Calculated properties

LaIr2Zn2 [I4/mmm] | N12 | lowest optical-branch frequency at the BZ center (negative for an imaginary mode) 23.44 cm^-1
Gd3Cd7 [Cmmm] | MACE-MPA-0 (machine-learned potential) | compression modulus 49 GPa